Computed values

tetragonal Li2SrGeS4 [I-42m] by r2SCAN0 => calculated band gap Eg 4.15 eV [experiment: band gap = 3.75 eV (tetragonal)]
tetragonal Zr2TaC2N [I4/mmm], (001) slab, 20.5 Å thick film by LDA (VWN) => calculated band gap Eg 0.00 eV